Compound & Symmetry & Case & Theory & Remark & Result \\
\hline
baddeleyite (zirconium oxide) & - & interstitial S (S(i)), most stable configuration on the diffusion path & DFT-HSE06 & a rival form or path lies close; not checked against measurements & Ω_rel for q = +2 with EF at the valence-band maximum 10.1 Å³; relaxation volume ΔV_rel of the +2 charge state, Fermi energy at the conduction band edge 9.0 Å³ \\
In-Ga-Zn oxide (amorphous, 3:2:1 metal atomic ratio) & - & O atom (of a hydroxyl; neighbours In at 2.16 Å (which has 6 O), In at 2.30 Å (5 O), In at 2.37 Å (6 O); H at 0.979 Å; 0.98 Å from the defect) at interstitial H (charge +1; as a hydroxyl; nearest metals In at 2.5 Å, In at 2.5 Å, In at 2.6 Å, In at 3.1 Å and Ga at 3.3 Å), broadened by 1 eV, energy scale aligned to the experimental peak of ZnO & LAK with a full core hole on r2SCAN geometries & not checked against measurements; a learned potential made the glass & O K-edge σ_abs at peak 1 of 2 1.24 Mb; peak absorption cross section at the oxygen K edge (2nd peak out of 2) 0.78 Mb \\
elemental ruthenium & P6_3/mmc, no. 194 & brittle cleavage along a (0001) sheet of Al solutes occupying Ru lattice sites, Al coverage 7.9 atoms nm⁻² or 1 per 2 primitive 1×1 cells, no net cell charge, cleavage through a 2.13 Å interlayer gap & RPBE on rescaled r2SCAN geometries & not checked against measurements; may be of another magnetic state & relaxed cleavage energy (sum over both faces) 3.98 J/m² \\
In-Ga-Zn oxide (amorphous, 2:1:3 metal atomic ratio) & - & O atom (of a hydroxyl; neighbours Ga at 1.89 Å (which has 5 O), Zn at 1.95 Å (4 O); H at 0.985 Å; 0.99 Å from the defect) at interstitial H (charge -1; as a hydroxyl; nearest metals Zn at 2.4 Å, Zn at 2.5 Å, Ga at 2.5 Å, In at 2.8 Å and Ga at 3.0 Å) & r2SCAN ΔSCF & a learned potential made the glass; metals trap two of the electrons, and in HSE06 such forms are almost never as stable as charge +1; includes a lasting rearrangement of the glass; without the cell's charged background, about 0.2 eV higher per unit of positive charge & EB(O 1s) − ⟨EB(O 1s, defect-free film)⟩ 0.96 eV \\
RuAl & Pm-3m & V on Ru's site, rich limits set by the pure elements or spontaneous vacancies, ignoring other compounds & PBEsol on r2SCAN geometries & not checked against measurements & heat of solution of bulk vanadium at the Ru-rich limit 0.80 eV; heat of solution of bulk vanadium at the Al-rich limit -0.45 eV \\
LaAlO3 in the amorphous state & - & reaction Al-O + CH3OH → Al-OCH3 + H-O of one molecule with one Al-O bond, for cleavage of an individual 1.72 Å Al–O bond chosen for a low-lying transition state, target Al bearing 4 O, departing O shared by 1 Al and 2 La at 103° and 143° to that bond & rev-vdW-DF2 on r2SCAN+rVV10 geometries & barely checked against measurements; a learned potential made the glass; other bonds change too; probably about 0.2 eV too low, to judge by coupled cluster on molecules; the search is unsure in glasses with a metal; includes the molecule's move from another atom, where it may react more easily; the attacked bond doesn't fully break; a higher saddle may lie on the way & Ea (from the molecule's lowest state next to the bond) 0.54 eV \\
H interstitial in amorphous SnO2 & - & site-averaged & HSE06 (relaxed in HSE06) & a learned potential made the glass; not checked against measurements; the RPA puts such levels lower in energy; some of its traps are shallow in r2SCAN, and may ionise in a larger cell & (+1/-1) transition level below the conduction band -0.78 eV; E_CBM − ε(+1/-1), with any energy-lowering hop made in each charge state -0.79 eV \\
gas-phase formation of TiBr2F2 and HBr from TiBr3F and HF by protonolysis & - & - & ωB97M-V//ωB97X-D3(BJ) & - & quantum tunnelling correction factor at 100 °C from the Eckart model for the highest transition state 1.3; quantum tunnelling correction factor at 200 °C from the Eckart model for the highest transition state 1.2; quantum tunnelling correction factor at 300 °C from the Eckart model for the highest transition state 1.1; quantum tunnelling correction factor at 400 °C from the Eckart model for the highest transition state 1.1 \\
single manganese atom on the (100) face of platinum & - & - & DFT-PBEsol & the same calculation in r2SCAN+rVV10 missed its lab check on barriers & hopping barrier along the easiest diffusion direction 0.970 eV; exchange diffusion barrier with a surface atom 0.734 eV \\
InGaZnO4 & P2/m & Sn on Ga's site next to W on In's site, with its cations ordered, on the In site with 6 O neighbours at a mean 2.19 Å, net spin 1 μB at charge +3 and 2 μB at charge +2 & HISS & the same atoms are lower as another defect; the pair isn't bound at some charges; such values missed their lab check & vertical transition energy for radiative electron capture, initial charge state +3 0.19 eV; E_abs for electron photoemission to the conduction band from q = +2 (vertical) 2.36 eV; Eem^vert (h⁺ capture, initial q = +2) 1.69 eV; E_opt (vertical), hole photoionization to the valence band from charge +3 3.85 eV \\
wurtzite ZnS with Ca on 33.3% of the cation sites & - & stress-free, one quasi-random Zn32Ca16S48 cell & DFT (LDA) & not checked against measurements & c-axis longitudinal acoustic velocity with piezoelectric stiffening 4.83 km s⁻¹ \\
pristine Ir(111) & - & ordered monolayer of the thiol C6H5F9S (R-SH → RS* + ½ H2, R = 1H,1H,2H,2H-perfluorohexyl), 2.24 molecules per square nanometre, with 1 in the computational cell & BEEF-vdW on rev-vdW-DF2 geometries & not checked against measurements & substrate work function before coating 5.72 eV \\
gaseous Ge(NH2)(dmamp) & - & name: amido(1-dimethylamino-2-methyl-2-propoxo)germanium & ωB97M-V//ωB97X-D3(BJ) & - & Ge 4p weight in the hole orbital created by vertical ionization 26 %; N 2p weight in the hole orbital created by vertical ionization 25 %; Ge 4s weight in the hole orbital created by vertical ionization 23 %; O 2p weight in the hole orbital created by vertical ionization 14 %; C 2p weight in the hole orbital created by vertical ionization 5 %; r_rms (ionized orbital, vertical ionization) 2.0 angstrom \\
Ga2O3 in the amorphous state & - & Ga atom (bonded to 4 O; to 5 O without the defect; 2.31 Å from the defect) at an O vacancy (charge 0; the missing O was bonded to 3 Ga; nearest metals Ga at 1.4 Å, Ga at 1.7 Å, Ga at 2.3 Å, Ga at 3.3 Å and Ga at 3.4 Å) & DFT-r2SCAN & such values missed their lab check; a learned potential made the glass; includes a lasting rearrangement of the glass & C_Q(⁷¹Ga) 33.1 MHz; asymmetry parameter η of the electric field gradient tensor 0.42 \\
HfS2 (P-3m1) with 5.56% of the S sites occupied by Br (1.7×10²¹ cm⁻³) & - & bulk layered compound, periodic impurities in the neutral charge state, lattice vectors from r2SCAN+rVV10 before doping, SOC off & LAK on r2SCAN+rVV10 geometries & the same calculation in HSE06 missed its lab check & electron optical mass (pristine host, rigid-band model, same carrier concentration) 0.752 m_0; unscreened plasma energy of the undoped host in the rigid-band approximation at the same electron concentration 1.74 eV \\
4H-carborundum & P6_3mc, no. 186 & C interstitial paired with Ga substituting for Si (C(i)–Ga(Si)), 4H polytype, charge 0, spin 1/2, on the quasi-cubic site of Si, about Cs symmetry, nucleus: Si with 4 C at 1.79 to 1.86 Å, 1.79 Å from the atom with the most spin, mean of 2 alike & DFT-HSE06 & - & ∫(ρ↑ − ρ↓) dV over the atom's Voronoi cell 0.052 electrons; PAW-sphere s spin population of the atom 0.009 electrons; p contribution to the site's PAW-sphere spin magnetisation 0.031 electrons; atomic d spin population ρd (PAW sphere) 0.005 electrons \\
diamond cubic elemental silicon & Fd-3m, no. 227 & substitutional W atom (W(Si)), charge state -1, 1 unpaired electron, free-carrier scattering neglected & HSE06 (partly with r2SCAN force constants) + T-matrix and Boltzmann transport & the same calculation in r2SCAN missed its lab check on dopants that give free carriers; leaves out scattering by the defect's spin or reorientation; from a small supercell, whose images affect the defect strongly; the force constants are rough & critical defect concentration for a 10% drop in κL at 300 K 1.5e+18 cm^-3; critical defect concentration for a 50% drop in κL at 300 K 3.5e+19 cm^-3 \\
aqueous-phase reaction Si(C6H5)(OH)2-OSiH3 + HF + H3O⁺ breaking the Si-O bond (cluster model of a low-k film or silane monolayer) & - & 3 additional explicit water molecules, 1 M preassociated etchant, associative pathway & ωB97M-V/C-PCM//B3LYP-D4 & this method missed its lab check; in ωB97M-V/SMD it lies below a neighboring minimum, so is no barrier from that side & ΔG‡ of TS4 (Si–O bond scission) measured from the separated reactants at 25 °C 35.2 kJ mol⁻¹ \\
amorphous gallium zinc oxide with an atomic Ga:Zn ratio of 2:1 & - & O atom (bonded to 3 Ga and 1 Zn; 2.77 Å from the defect) at an O vacancy (charge +2; the missing O was bonded to 3 Ga and 1 Zn; nearest metals Ga at 2.4 Å, Ga at 2.4 Å, Ga at 2.5 Å, Zn at 2.7 Å and Zn at 3.0 Å) & HSE06 on r2SCAN geometries & such values missed their lab check; a learned potential made the glass; includes a lasting rearrangement of the glass & oxygen-17 quadrupolar coupling C_Q 3.92 MHz \\
an isolated pair of neutral Re and Os atoms & - & lowest electronic state found & scalar-relativistic r2SCAN & - & highest occupied molecular orbital energy at a separation of 1 Å -4.93 eV; highest occupied molecular orbital energy at a separation of 1.1 Å -4.48 eV; highest occupied molecular orbital energy at a separation of 1.2 Å -4.18 eV; highest occupied molecular orbital energy at a separation of 1.3 Å -3.45 eV; highest occupied molecular orbital energy at a separation of 1.4 Å -3.66 eV; highest occupied molecular orbital energy at a separation of 1.5 Å -3.83 eV \\
MoO2Br2(g) + 5/2 SiH4(g) → MoSi2(s) + 1/2 SiBr4(g) + 3 H2(g) + 2 H2O(g) & - & - & CCSD(T) with measured sublimation enthalpies and rev-vdW-DF2's formation energy of the solid & - & ΔH(298 K) of reaction -3.98 eV \\
intact O2 molecule in the interstitial space of amorphous In–Ga–Zn oxide (In/Ga/Zn = 1/2/1) & - & averaged over sites neighbouring voids & DFT-r2SCAN & a learned potential made the glass; not checked against measurements; it may sooner change its charge at most sites; a lower hop is often missed; one hop doesn't show how mobile it is; the sites that gave a value needn't be typical & lowest activation barrier ΔE‡ for single-step O2 migration (charge 0) 2.04 eV \\
amorphous In-Ga-Zn oxide (In:Ga:Zn = 2:3:1) & - & O atom (bonded to 2 In and 2 Ga at 1.92 to 2.26 Å), defect-free, quenched sample 7 & HSE06 on r2SCAN geometries & such values missed their lab check; a learned potential made the glass & oxygen-17 quadrupolar coupling C_Q -1.11 MHz \\
In-Ga-Zn oxide (amorphous, 1:1:2 metal atomic ratio) & - & In atom (bonded to 6 O; 3.59 Å from the defect) at interstitial H (charge -1; as a hydroxyl; nearest metals Zn at 2.4 Å, Zn at 2.4 Å, Zn at 2.5 Å, Zn at 2.8 Å and In at 2.9 Å) & DFT-r2SCAN & such values missed their lab check, which had only other elements; a learned potential made the glass; it may ionize in a larger cell; metals trap two of the electrons, and in HSE06 such forms are almost never as stable as charge +1; includes a lasting rearrangement of the glass & ¹¹⁵In NMR quadrupolar coupling parameter C_Q 130 MHz; asymmetry parameter η of the electric field gradient tensor 0.57 \\